Simulation summary

formula	symmetry	system	functional	result
IrHfNd	#129	-	r2SCAN meta-GGA	formation energy from the elements -0.77 eV/atom
Sc2SiSe	#141	-	r2SCAN+rVV10	bulk modulus B 85 GPa
AlCo3Mn2	#65	-	r2SCAN meta-GGA	maximum atomic magnetic moment μ_max 2.95 Bohr magnetons; saturation magnetisation μ_0M_s 1.38 T; abs((N_↑ − N_↓)/(N_↑ + N_↓)) at E_F 67 %; energy of the lowest non-ferromagnetic order relative to the ferromagnetic state 50 meV per magnetic atom
alpha-cristobalite SiO2	P41212	interstitial Na	the study of a defect (r2SCAN, against HSE06's band edges, with one trapped carrier's self-interaction removed)	E_form (mid-gap Fermi level, growth conditions favoring the defect) -0.75 eV; interstitial formation energy at mid-gap (elemental reference) -1.72 eV
FeNbGe	#189	-	r2SCAN meta-GGA	formation energy from the elements -0.35 eV/atom
Zn6Nb7	#166	(11-26) surface	r2SCAN meta-GGA	γ_surf 2.17 J/m^2
Nb2Ba4O9	#176	-	r2SCAN meta-GGA	position of the hole polaron level relative to the valence band edge 2.40 eV; energy gain upon hole self-trapping 0.896 eV
SbAs3Te6	#11	H in an interstitial position	r2SCAN+rVV10, against HSE06's band edges	energy separation between the deepest defect level and the nearest band edge 0.28 eV; donor CTL below the CB minimum 0.38 eV; acceptor ionization energy 0.28 eV; formation energy of interstitial H⁺ with the Fermi level at the valence band maximum 1.02 eV